{"formula": "Mg in place of one Co atom 1.9 Å below the Co/Si-terminated CoSi2(110) surface", "case": "Mg relaxes off the site", "xc": "rev-vdW-DF2", "remark": "a host atom moved far off its site; metastable, as the impurity lies over 1 eV lower away from the site", "height of Mg above the clean surface's top atoms [Å]": -0.45, "displacement of Mg from the lattice site [Å]": 1.48, "distance from Mg to the nearest Si [Å]": 2.69, "distance from Mg to the nearest Co [Å]": 3.23, "Bader charge of Mg [e]": 1.48, "largest displacement of a host atom [Å]": 1.47}